{"compound": "Hf3TiO8", "space_group": "P2", "method": "r2SCAN meta-GGA", "ρ [g/cm3]": 8.40, "energy relative to the most stable decomposition products [meV atom⁻¹]": 33, "cohesion energy [eV atom⁻¹]": 7.52}
{"compound": "Ti₂Ir₂AlB₂", "space_group": "No. 65", "method": "DFT (PBE)", "ρ [g/cm3]": 10.54, "energy relative to the most stable decomposition products [meV atom⁻¹]": -12, "cohesion energy [eV atom⁻¹]": 6.85, "Fermi-level density of states [per eV per atom]": 0.32}
{"compound": "NbWCN", "space_group": "Pmm2", "method": "r2SCAN meta-GGA", "ρ [g/cm3]": 11.80, "energy relative to the most stable decomposition products [meV atom⁻¹]": 58, "cohesion energy [eV atom⁻¹]": 7.40, "Fermi-level density of states [per eV per atom]": 0.11}
{"compound": "RhH₂", "space_group": "No. 225", "method": "r²SCAN+rVV10", "ρ [g/cm3]": 8.66, "energy relative to the most stable decomposition products [meV atom⁻¹]": 18, "cohesion energy [eV atom⁻¹]": 3.50, "Fermi-level density of states [per eV per atom]": 0.24}
{"compound": "NbSCl", "space_group": "No. 59", "method": "vdW-DF3-opt2", "ρ [g/cm3]": 4.61, "energy relative to the most stable decomposition products [meV atom⁻¹]": 70, "Fermi-level density of states [per eV per atom]": 0.39}
{"compound": "Sr₂CoScPO₃", "space_group": "No. 129", "method": "r2SCAN meta-GGA", "ρ [g/cm3]": 4.83, "energy relative to the most stable decomposition products [meV atom⁻¹]": -1, "cohesion energy [eV atom⁻¹]": 5.64, "Fermi-level density of states [per eV per atom]": 0.11}
{"compound": "La₂GeI₂", "space_group": "No. 166", "method": "vdW-DF3-opt2", "ρ [g/cm3]": 5.47, "energy relative to the most stable decomposition products [meV atom⁻¹]": -8}
{"compound": "Cs₂LaYS₄", "space_group": "No. 166", "method": "r2SCAN meta-GGA", "ρ [g/cm3]": 4.16, "energy relative to the most stable decomposition products [meV atom⁻¹]": 16, "cohesion energy [eV atom⁻¹]": 4.80}